LC-ωPBE-D3(BJ)/SMD//B3LYP-D4 predicts that H₃PO₄-mediated hydrolytic Si-O cleavage of SiF₃-OB(OH)₂ (a cluster representing borosilicate glass) in water (3 further explicit waters, etchant at 1 mol/L, associative path) (remark: this method missed its lab check) has a relative free energy of the product complex (PC) at 25 °C, with the sum of the isolated reactants set to zero of 4.4 kJ/mol.
CCSD(T)//PBE0-D3(BJ) predicts that the gas-phase reaction BH2(tBu) → BH3 + Me2C=CH2 (remark: not checked against measurements) has a ΔH_rxn at 298 K of 109.8 kJ/mol.